crystal  space group  system  method  result
rhombohedral S1 Se5 Sn7 Te1  R3m  cell parameters taken from Pb7SSe5Te  HSE  calculated E_gap 0.50 eV
Li4HF3  Pm-3m  -0.75% uniaxial strain along [111]  TPSSh  calculated direct band gap 8.370 eV
monoclinic C2 Ge3 Si5  Cm  under 6 GPa pressure  r²SCAN  density of states N(E) averaged over approximately EF ± 0.2 eV 0.060 states/eV per atom
rhombohedral Cd1 Ga4 S1 Sb4  R3m  uniaxial strain ε = +0.8% along [11-20]  WC  calculated E_gap 0.00 eV
rhombohedral intermetallic Mn3Ru4Zn  R-3m  -  PET-OMat-S (machine-learned potential)  cell volume per atom 13.4 Å³/atom
tetragonal intermetallic MgAu5Ag2  I4/mmm  -1.5% equibiaxial strain in (100)  PET-OMAD-S (machine-learned potential)  strain energy 3.377 meV/atom; average in-plane stress (tensile positive) -2.257 GPa
cubic gadolinium palladium phosphide (Gd3Pd20P6)  Fm-3m  -  PBE+U  cell length a 12.30 Å
monoclinic Mg4 Pb6 S5 Se4 Te1  Pm  -  HSE  calculated direct band gap 1.013 eV
tetragonal silver copper iodide (AgCu2I4)  P-42m  +2% biaxial (110) strain at constant perpendicular cell length  optB86b-vdW  density of states N(E) averaged over approximately EF ± 0.2 eV 0.828 states/eV per atom
cubic intermetallic Be5Fe  F-43m  uniaxial strain ε = +3% along [001]  GGA-PBEsol  cell volume per atom 8.2 Å³/atom
trigonal strontium palladium oxide (SrPd2O6)  P-31m  -  r²SCAN  cell volume per atom 13.9 Å³/atom
hexagonal yttrium ruthenium tin germanide (Y3RuSn3Ge2)  P-62m  -  v2-sregTM  density of states N(E) averaged over approximately EF ± 0.2 eV 0.540 states/eV per atom
hexagonal intermetallic TaTiIr6  P-6m2  -  OFR2  calculated E_gap 0.00 eV
tetragonal intermetallic Ti4Al  I4/mmm  -  GGA-PBEsol  cell volume per atom 16.4 Å³/atom
tetragonal zinc nickel nitride (ZnNiN)  P4/mmm  cell parameters taken from MgNiN  r²SCAN  mean Fermi velocity ⟨vF⟩ 3.850 10⁵ m/s; spin polarization near EF -44.85 %; largest atomic spin magnetic moment 0.633 Bohr magnetons
TiPt8  I4/mmm  -  r2SCAN-L  formation energy per atom -0.45 eV atom⁻¹